formula  space group  case  theory  remark  result
Bi2Si3O9  P63/m  -  HSE06 hybrid DFT  -  calculated Eg (direct) 5.09 eV; calculated Eg^SOC 4.79 eV
Ca3Pd4P4  Immm  -  r2SCAN meta-GGA  -  enthalpy of formation -0.98 eV/atom
Ba2HfTiO6  P4mm  (001) surface  r2SCAN meta-GGA  may be polar  surface formation energy 1.30 J m⁻²
Nb11Ga4  P2/m  -  r2SCAN meta-GGA  -  enthalpy of formation -0.27 eV/atom
α-ZnP2O6  C2/c  -  HSE06 hybrid DFT  -  calculated band-gap energy 7.09 eV
Ti5O  C2/c  -  r2SCAN meta-GGA  -  total magnetic moment per atom 0.00 μ_B/atom
GdNi5(30-31) surface  P6/mmm  -  r2SCAN meta-GGA  -  surface formation energy 2.07 J m⁻²
Ca3PdP2(101) surface  Pnma  -  r2SCAN meta-GGA  -  surface formation energy 0.72 J m⁻²
Na2Zn11Mo12O48  P1  -  r²SCAN+U  -  total magnetic moment per atom 0.00 μ_B/atom
Co3Ga  P63/mmc  (0001) surface  r2SCAN meta-GGA  -  surface formation energy 1.52 J m⁻²
Sc3Zr5N8  R-3m  -  r2SCAN meta-GGA  -  elongation of the equilibrium crystal shape 1; equilibrium crystal shape (ECS) flatness 1; fraction of the Wulff shape covered by the predominant {hkl} family 100 %; area-weighted mean surface energy from the Wulff construction 1.52 J m⁻²; formation energy of a 5-nanometer particle -1.894 eV/atom
Y3SbO6  R3  -  HSEsol  -  enthalpy of formation -3.06 eV/atom
MnBe2Si  I-4m2  -  r2SCAN meta-GGA  -  total magnetic moment per atom 0.00 μ_B/atom
orthorhombic Rb2MoO4(011) surface  Pnma  -  r²SCAN+rVV10  -  surface formation energy 0.40 J m⁻²
Li2BrCl  P4/mmm  -  r2SCAN meta-GGA  -  modulus of rigidity (G) 21 GPa; tensile modulus 51 GPa
Ti7SiN8  Fm-3m  P in an interstitial position  r2SCAN meta-GGA  with one N atom pushed out of its site, with the framework broken  binding energy (BE) of one additional P atom -6.03 eV
V4SiC2  Cmcm  dilute W dopant  DFT (PBEsol)  -  tungsten heat of solution 0.20 eV; dissolution energy of tungsten at saturation 0.20 eV; volume change per W solute atom 2.2 Å3
Ba2NbN3  C2/c  -  r2SCAN meta-GGA  -  density 5.62 g/cc; signed distance to the hull of all other phases (positive above) -116 meV per atom; cohesive energy Ec 5.39 eV/atom
Mn5Ga2Si  I4/mmm  -  r2SCAN meta-GGA  the magnetic order is undecided  total magnetic moment per atom 0.84 μ_B/atom
Li3PS4  I-42m  -  r2SCAN meta-GGA  -  enthalpy of formation -1.07 eV/atom
Ba3SrSb2O9  P63/m  -  r²SCAN+U, at the ground state's structure  -  estimated depth of the Ce³⁺ 5d level below the conduction band edge -0.38 eV
SrZrO3  Pnma  -  r²SCAN+rVV10  -  calculated band-gap energy 4.29 eV
BiIn7Se20  Cm  -  r²SCAN+rVV10  -  enthalpy of formation -0.39 eV/atom
Pt3Te8  R-3  -  r²SCAN+rVV10  -  enthalpy of formation -0.27 eV/atom
1T-PdTe2(0001) surface  -  -  r2SCAN meta-GGA  -  surface formation energy 0.18 J m⁻²
Ag2O3  Fdd2  -  r²SCANh  -  calculated band-gap energy 1.54 eV
KCu2VS4  Ama2  -  r2SCAN meta-GGA  -  density 3.24 g/cc; signed distance to the hull of all other phases (positive above) -4 meV per atom; cohesive energy Ec 4.11 eV/atom
Ca5Zn3(102) surface  I4/mcm  -  r2SCAN meta-GGA  -  work function φ 2.96 eV
Ag2HgSnSe3S(11-1) surface  Cm  -  r²SCAN+rVV10  perhaps lowered by a distortion  surface formation energy 0.40 J m⁻²
YHfB4  Pmmm  -  r2SCAN meta-GGA  -  modulus of rigidity (G) 198 GPa; tensile modulus 450 GPa
Hf3Pd4As4(010) surface  Immm  -  r2SCAN meta-GGA  -  surface formation energy 0.78 J m⁻²
Rh2In  Pnma  -  r2SCAN meta-GGA  -  total magnetic moment per atom 0.00 μ_B/atom